Compound & Symmetry & System & Theory & Remark & Result \\
\hline
tetragonal CaZnGe2N4 & I-4 & - & GGA-PBEsol & - & incompressibility 138 GPa \\
hexagonal ordered Sc1.5Al0.5N & P63/mmc & B dopant on a N site (BN), 1 of 16 replaced & SevenNet-l3i5 (machine-learned potential) & - & substitution energy E_sub 3.65 eV \\
monoclinic Ru2O5 & C2/m & neutral vacant O site (VO) (site 2 of 3), O-rich limit, 28-atom supercell & GAM & doubtful: it includes the strain energy of another functional's geometry & formation enthalpy 1.72 eV \\
Sc2AsSb & R-3m & - & PET-OMat-S (machine-learned potential) & - & G_H 38.58 GPa; VRH-averaged elastic modulus E 98.48 GPa; second-order elastic constant C11 118.6 GPa; second-order elastic constant C12 41.62 GPa; second-order elastic constant C13 57.68 GPa; second-order elastic constant C33 110.1 GPa \\
PdGeS3 & Cmc21 & - & HSE12 & - & calculated E_g^dir 2.536 eV \\
tetragonal Mn4Fe2PtNi3 & P4mm & - & HISS & - & largest single-site spin moment (m_max) 3.947 μB \\
tetragonal Ti2VO6 & P42/mnm & neutral vacant O site (Va_O) (site 1 of 2), supercell size: 36 atoms & GGA-PBEsol & - & mean outward displacement of first-shell atoms from the defect site 0.329 angstrom; greatest distance moved by any host atom 0.386 angstrom \\
monoclinic CuGeO3 & P21/c & (010) surface, d_slab = 10.1 Å & PBEsol+DMFT & - & largest long-lived d-shell local moment in the paramagnetic state 0.878 μB; instantaneous d-shell moment (maximum over sites) 0.951 μB \\
monoclinic Cu3Ag3Sn2Sb2 & Pm & - & GGA-PBEsol & doubtful & average DOS within approximately ±0.4 eV of the Fermi level 0.387 states/eV per atom \\
rhombohedral HfZrVS6 & R3 & neutral vacant Zr site (Va_Zr), supercell size: 36 atoms & r2SCAN+D3(BJ) & - & mean outward displacement of first-shell atoms from the defect site 0.000 angstrom; greatest distance moved by any host atom 0.308 angstrom \\
RbK2OsO4 & I-4m2 & - & rMS-RPBEl & - & magnetic moment per atom 0.12 Bohr magnetons per atom \\
KRbTiBrCl5 & Imm2 & - & SOGGA & - & cell volume per atom 26.9 Å3/atom \\